Calculated properties

Experiment gives CuI (F-43m) a C11 of 45.1 GPa (sphalerite) and a C12 of 30.7 GPa (sphalerite). Calculations on marshite (copper iodide) with revPBE yield an isotropic shear modulus of 14.4 GPa, an isotropic Young's modulus of 37.7 GPa, an isotropic Poisson's ratio of 0.309, an elastic constant C11 of 44.2 GPa, an elastic constant C12 of 27.3 GPa and an elastic constant C13 of 27.3 GPa. Calculations on GdPd in Cmcm with LDA yield a spin moment of Gd of 6.94 μB.